Computed values

zinc-blende SiGe, (110) face, 9.8 Å film, hydrogen-capped | rSCAN | ionization energy: 4.70 eV
Mg5In2 (space group C2/m) | LDA (remark: doubtful: it includes the strain energy of another functional's geometry) | formation energy: -0.10 eV/atom
Sc3Al2N5 (space group Immm) | LDA | computed maximum bandgap in the neighbourhood of the Fermi energy: 0.497 eV | computed E_LUMO − E_HOMO: 0.497 eV
TiNb2TaSi4 (space group Pmm2), neutral point defect Ti_{Nb} (next to 6 Si and 4 Ti), 32-atom cell | PBEsol | DOS within ~0.4 eV of E_F: 0.530 states/eV per atom